Calculated properties

Calculations on the reaction Ru(dmbd)(CO)3 → Ru(dmbd)(CO)2* + CO (Ru(dmbd)(CO)3 = tricarbonyl(2,3-dimethylbutadiene)ruthenium) at a full inhibitor layer of acetic acid (bound by AcOH + NH2* → C2H3O2* + NH3; 4.3 per nm²) on a-Si₃N₄ with an areal density of 4.3 per nm² for NH₂ and 4.3 per nm² for NH (1.16 nm² periodic slab, gas held at 10 Pa) with transition-state theory on optB88-vdW//r2SCAN+rVV10 (remark: not checked against measurements; a spectator ligand has slipped on or left its metal; its edge-sharing tetrahedra may be unusually reactive; one patch of a glass that a learned potential made; the slab has a lower form; with estimated vibrations) yield a log10 of the first-order rate constant for reaction of the adsorbed species, in s⁻¹, at 250 °C of -10.8.

With transition-state theory on HSE06-D3(BJ)//r2SCAN+rVV10, we obtain for the reaction Hacac → acac* + H* (by O-H scission; Hacac = acetylacetone (enol)) on a-MoO₃ surface (4.1 OH nm⁻²) representing the native oxide of molybdenum (1.46 nm² periodic slab, gas held at 10 Pa) (remark: r2SCAN+rVV10 missed its lab check on sticking probabilities; a structure isn't fully relaxed; one patch of a glass that a learned potential made; with estimated vibrations) a log10 of the first-order rate constant for reaction of the adsorbed species, in s⁻¹, at 250 °C of 12.2.

Calculations on the reaction N-H* + Ge2H6 → N-GeH2(GeH3)* + H2 on amorphous Si2N2O with 1.7 NH2, 3.4 OH and 3.4 NH per nm² (1.18 nm² cell, gas at 10 Pa) with transition-state theory on optB88-vdW//r2SCAN+rVV10 (remark: r2SCAN+rVV10 missed its lab check on sticking probabilities; its edge-sharing tetrahedra may be unusually reactive; one patch of a glass that a learned potential made; the slab has a lower form; with estimated vibrations) yield a log10 of the first-order rate constant for reaction of the adsorbed species, in s⁻¹, at 250 °C of -5.4.

Calculations on the reaction [CH3O3S]* + Hf(NMe2)4 → NMe2* + [CH3O3S]Hf(NMe2)3* (Hf(NMe2)4 = tetrakis(dimethylamido)hafnium) at a full inhibitor layer of methanesulfonic acid (bound by MeSO3H + OH* → CH3SO3* + H2O; 4.2 per nm²), less one molecule per cell, on a-HfO₂ (6.7 OH/nm²) (1.19 nm² periodic slab, gas held at 10 Pa) with transition-state theory on optB88-vdW//r2SCAN+rVV10 (remark: not checked against measurements; from a constrained structure, not a true saddle; one patch of a glass that a learned potential made; the reference layer relaxed to a lower form; with estimated vibrations) yield a log10 of the first-order rate constant for reaction of the adsorbed species, in s⁻¹, at 250 °C of -0.3.

With transition-state theory on optB88-vdW//r2SCAN+rVV10, we obtain for the reaction Mo(CO)6 → Mo(CO)5* + CO at a full inhibitor layer of methanesulfonic acid (bound by MeSO3H + OH* → CH3SO3* + H2O; 3.4 per nm²) on a-SiO₂ (4.1 OH/nm²) (1.45 nm² periodic slab, gas held at 10 Pa) (remark: not checked against measurements; one patch of a glass that a learned potential made; the slab has a lower form; with estimated vibrations) a log10 of the first-order rate constant for reaction of the adsorbed species, in s⁻¹, at 250 °C of -7.0.

With transition-state theory on rev-vdW-DF2//r2SCAN+rVV10, we obtain for the reaction HfCp(NMe2)3 → Hf(C5H5)(NMe2)2* + NMe2* (HfCp(NMe2)3 = (cyclopentadienyl)tris(dimethylamido)hafnium) at a full inhibitor layer of isopropanol (bound by iPrOH → C3H7O* + ½ H2; 4.0 per nm²), less one molecule per cell, on clean W(110) (1.48 nm² periodic slab, gas held at 10 Pa) (remark: not checked against measurements; an unconfirmed saddle; the inhibitors move aside, over an unknown barrier; with estimated vibrations) a log10 of the first-order rate constant for reaction of the adsorbed species, in s⁻¹, at 250 °C of -15.8.

With transition-state theory on rev-vdW-DF2//r2SCAN+rVV10, we obtain for the reaction Hf(OtBu)4 → Hf(OtBu)3* + OtBu* (Hf(OtBu)4 = tetrakis(tert-butoxo)hafnium) at a full inhibitor layer of pyridine (bound by pyridine → pyridine*; 2.5 per nm²), less one molecule per cell, on clean Ru(0001) (1.57 nm² periodic slab, gas held at 10 Pa) (remark: not checked against measurements; from a constrained structure, not a true saddle; with estimated vibrations) a log10 of the first-order rate constant for reaction of the adsorbed species, in s⁻¹, at 250 °C of 4.0.

Calculations on the reaction Hf(NMe2)4 → C8H23HfN4* + H* (by C-H scission; Hf(NMe2)4 = tetrakis(dimethylamido)hafnium) at a full inhibitor layer of 1-octanethiol (bound by OctSH → C8H17S* + ½ H2; 6.1 per nm²) on clean Cu(111) (1.48 nm² periodic slab, gas held at 10 Pa) with transition-state theory on optB88-vdW//r2SCAN+rVV10 (remark: not checked against measurements; a structure isn't fully relaxed; a surface atom is drawn up, over an unknown barrier; from a constrained structure, not a true saddle; its electronic state is in doubt; with estimated vibrations) yield a log10 of the first-order rate constant for reaction of the adsorbed species, in s⁻¹, at 250 °C of -31.5.

With transition-state theory on optB88-vdW//r2SCAN+rVV10, we obtain for the reaction AlMe3 → C3H8Al* + H* (by C-H scission, with the H going to the surface's N; AlMe3 = trimethylaluminium) on pristine TiN(100) (1.16 nm² periodic slab, gas held at 10 Pa) (remark: r2SCAN+rVV10 missed its lab check on sticking probabilities; with estimated vibrations) a log10 of the first-order rate constant for reaction of the adsorbed species, in s⁻¹, at 250 °C of -0.3.

Calculations on the reaction O-[C4H12NSi]* + Hf(NMe2)4 → O-Hf(NMe2)3* + [C4H12NSi]NMe2 (Hf(NMe2)4 = tetrakis(dimethylamido)hafnium) at a full inhibitor layer of bis(dimethylamino)dimethylsilane (bound by SiMe2(NMe2)2 + H* → SiC4H12N* + C2H7N; 1.4 per nm²) on Cu₂O(100) slab with 5.6 bridge-bonded OH per nm² (native Cu oxide model) (1.43 nm² periodic slab, gas held at 10 Pa) with transition-state theory on HSE06-D3(BJ)//r2SCAN+rVV10 (remark: not checked against measurements; a higher saddle may lie on the way; an unconfirmed saddle; other bonds change too; with estimated vibrations) yield a log10 of the first-order rate constant for reaction of the adsorbed species, in s⁻¹, at 250 °C of -8.8.

Calculations on the reaction GeCl4 → GeCl3* + Cl* (opening one of the surface's Si-Si bonds) on Si(100) (2×1) reconstructed surface with every dimer atom capped by one H (1.18 nm² periodic slab, gas held at 10 Pa) with transition-state theory on ωB97M-V//r2SCAN+rVV10 (remark: r2SCAN+rVV10 missed its lab check on sticking probabilities; from a constrained structure, not a true saddle; with estimated vibrations) yield a log10 of the first-order rate constant for reaction of the adsorbed species, in s⁻¹, at 250 °C of -5.2.

Calculations on the reaction Si-H* + SiH4 → Si-SiH3* + H2 on dimerized (100) face of Si₀.₅Ge₀.₅ (2×1 reconstruction, every dimer atom singly H-terminated) (1.22 nm² periodic slab, gas held at 10 Pa) with transition-state theory on rev-vdW-DF2//r2SCAN+rVV10 (remark: this method missed its lab check on sticking probabilities; one random arrangement of the alloy; other bonds change too; with estimated vibrations) yield a log10 of the first-order rate constant for reaction of the adsorbed species, in s⁻¹, at 250 °C of -7.6.